GFN1-xTB (tight binding) predicts that Li substituting for Ge in diamond-cubic Ge [Fd-3m] (3.12% Li) has a computed gap between filled and empty levels of 0.000 eV.

HSE06 predicts that $\mathrm{Sb_{Cd}}$ (site 1 of 3) in Cd$_{3}$HgSe$_{3}$Te [No. 156] (doped with 16.7% antimony) has a computed gap between filled and empty levels of 0.000 eV.

HSE06 predicts that $\mathrm{I_{Cl}}$ in Tl$_{2}$InTiCl$_{6}$ [No. 148] (1 of 18 replaced) has a computed gap between filled and empty levels of 2.546 eV, a net spin moment of the cell of 3 μB and a largest spin moment on one atom of 0.873 μB.

HSE06 gives neutral $\mathrm{Cl_{i}}$ in TlHgInCl$_{6}$ [No. 149] (supercell of 27 atoms) a computed gap between filled and empty levels of 1.976 eV, a net spin moment of the cell of 1 μB and a largest spin moment on one atom of 0.545 μB.

DD-RSH-CAM predicts that Si substituting for P in SrGeP2O8 [C2/c] (1 in 8) has a computed gap between filled and empty levels of 5.617 eV, a net spin moment of the cell of 1 μB and a largest spin moment on one atom of 0.773 μB.

BLYP predicts that $\mathrm{Pb_{Au}}$ (site 2 of 2) in TlAu$_{3}$O$_{6}$ [No. 12] (1 of 9 replaced) has a computed gap between filled and empty levels of 0.068 eV.

r2SCAN+D3(BJ)-ATM predicts that neutral $\mathrm{In_{As}}$ (site 2 of 5) in InAl$_{3}$As$_{4}$ [No. 115] (supercell of 32 atoms) has a computed gap between filled and empty levels of 0.000 eV.

r²SCAN gives $\mathrm{Sn_{Al}}$ in CuHg$_{2}$AlTe$_{4}$ [No. 31] (1 of 4 replaced) a computed gap between filled and empty levels of 0.000 eV.

HSE06 predicts that Al substituting for Hg (site 3 of 3) in Cd3Hg3S5Te [P3m1] (1 in 9) has a computed gap between filled and empty levels of 0.000 eV.

r²SCAN predicts that Ga substituting for Zn in La2Zn2AsSbO2 [P4mm] (25% Ga) has a computed gap between filled and empty levels of 0.000 eV.

PBEsol gives neutral $\mathrm{V_{Sn}}$ in Tl$_{2}$MnSnTe$_{4}$ [No. 121] (supercell of 32 atoms) (remark: not the ground state) a computed gap between filled and empty levels of 0.000 eV.

SCAN+rVV10 gives P substituting for Se in HfSe [I41md] (1 in 18) a computed gap between filled and empty levels of 0.000 eV.